Simulation summary

| compound | symmetry | case | method | remark | result |
|---|---|---|---|---|---|
| MgCdGe2As4 | I-4 | neutral Mg vacancy, Mg-rich | r2SCAN+rVV10 | - | unrelaxed formation energy E_f 3.77 eV; Δμ_tot 0.0 Bohr magnetons |
| CsO12Se2Ta3 | P-3m1, No. 164 | interstitial H | r2SCAN with HSE06 band edges | further charges may be stable | (+1/-1) defect level above the top of the valence band 3.99 eV; (+1/-1) defect level below the bottom of the conduction band 0.15 eV |
| IO6PbRb(10-12) surface | P6_322, No. 182 | top layer O, then O | r²SCAN | - | γ_surf 0.71 J/m² |
| cubic O3Y2 | - | Ca replacing Y adjacent to a vacant O site | HSE06 | - | binding energy of the complex ((Ca_Y-Va_O)⁺¹ from Ca_Y⁻¹ + Va_O⁺², energy cost of separating the pair) 0.94 eV; binding energy of the complex ((Ca_Y-Va_O)⁰ from Ca_Y⁻¹ + Va_O⁺¹, energy cost of separating the pair) 0.52 eV; binding energy of the complex ((Ca_Y-Va_O)⁻¹ from Ca_Y⁻¹ + Va_O⁰, energy cost of separating the pair) 0.09 eV |
| BaMo0.25Nb0.75O3 | Pm-3m, No. 221 | randomly mixed alloy | r2SCAN+U | - | mean absolute spin magnetic moment within Nb atomic spheres 0.09 Bohr magnetons; mean absolute spin magnetic moment within Mo atomic spheres 1.54 Bohr magnetons |
| xenotime O4PTb | - | C replacing O | DD-RSH-CAM | further charges may be stable; 4f levels left out | (0/-1) defect level above the top of the valence band 5.68 eV; (0/-1) defect level below the bottom of the conduction band 4.32 eV; (-1/-2) defect level above the top of the valence band 6.66 eV; (-1/-2) defect level below the bottom of the conduction band 3.33 eV |
| HfO2 | - | Ag diffusing interstitially, monoclinic, charge state +2, unpaired electrons: 1 | HSE06 | this method missed its lab check | hopping barrier within the (1 0 0) plane 2.85 eV |
| As2La | Cc, No. 9 | vacant La site, 4a site, fractional coordinates 0.39, 0.2, 0.21, growth limit where the defect forms most readily | r2SCAN with HSE06 band edges | - | midgap formation energy 2.22 eV |